GGA-PBEsol gives thallium tetrafluoroaluminate (P4/mmm) (uniaxially strained by +3% along [001]) an E_strained − E_unstrained of 2.213 meV per atom and an applied uniaxial stress (σ > 0 for tension) of 2.147 GPa.

DFT-LDA predicts that cubic tungsten(VI) oxide has a calculated electronic band gap of 0.54 eV. When WO3 (phase not stated) is measured, the band gap is 2.8 eV (indirect, approximate).

GGA-PBE gives ScBAl2N4 (Pm) a formation enthalpy of -1.10 eV atom⁻¹.

MACE-MPA-0 (machine-learned potential) predicts that InSn (Pm-3m) has an elastic stiffness constant C11 of 38.92 GPa, an elastic stiffness constant C12 of 42.20 GPa and an elastic stiffness constant C44 of 11.04 GPa.